Simulation summary

potassium hexafluoroarsenate(V) (KAsF6) (R-3m), (11-20) face, 7.5 Å slab
functional: PET-MAD-S 1.6 (machine-learned potential)
surface formation energy: 0.12 J/m^2

WMoC (10-10) (P-3m1), 7.9 Å slab
functional: r2SCAN+SOC
surface formation energy: 3.11 J/m^2

YPdAs (P63mc), (11-20) surface, 8.6 Å film
functional: DFT-PBEsol
surface formation energy: 1.39 J/m^2

Pr2CuO4 (I4/mmm), (100) surface, 5.9 Å film
functional: MACE-MPA-0 (machine-learned potential)
surface formation energy: 1.09 J/m^2

MgCuP (10-10) (P-62m), 16.3 Å slab
functional: BEEF-vdW
remark: doubtful: it includes the strain energy of another functional's geometry
surface formation energy: 1.06 J/m^2

Mg4PtCu (100) (I422), 6.4 Å slab
functional: DFT-HSE06
remark: doubtful: it includes the strain energy of another functional's geometry
surface formation energy: 1.13 J/m^2

Ni3Cu (100) (Imm2), 4.9 Å slab
functional: PET-OMat-S (machine-learned potential)
surface formation energy: 2.27 J/m^2

KNa2P (110) (Fm-3m), 7.6 Å slab
functional: SCAN+rVV10
remark: doubtful: it includes the strain energy of another functional's geometry
surface formation energy: 0.57 J/m^2

YIr4Ge6 (100) (I-42m), 9.9 Å slab
functional: DFT-PBEsol
surface formation energy: 1.95 J/m^2

NbSeI (110) (F-43m), 9.4 Å slab
functional: DFT-PBEsol
remark: doubtful: the reference from which the result counts may be unsound
surface formation energy: 0.84 J/m^2

CaMnFeSi2 (100) (I-4m2), 3.8 Å slab
functional: HISS
remark: doubtful: it includes the strain energy of another functional's geometry
surface formation energy: 1.17 J/m^2

Pt2Cu13 (P-1), (100) surface, 10.6 Å film
functional: PET-OMAD-S (machine-learned potential)
surface formation energy: 1.93 J/m^2

CaCo2Sn2 (101) (I4/mmm), 7.8 Å slab
functional: BEEF-vdW
remark: doubtful: it includes the strain energy of another functional's geometry
surface formation energy: 1.08 J/m^2

Ti4Ag3 (I4/mmm), (110) surface, 4.1 Å film
functional: DFT-PBEsol
surface formation energy: 1.80 J/m^2

IrZnGa (10-10) (P-62m), 20.5 Å slab
functional: r2SCAN+SOC
remark: doubtful: it includes the strain energy of another functional's geometry
surface formation energy: 1.50 J/m^2

LaSc2Al3 (110) (P4/mmm), 12.2 Å slab
functional: DFT (LDA)
remark: doubtful: it includes the strain energy of another functional's geometry
surface formation energy: 1.32 J/m^2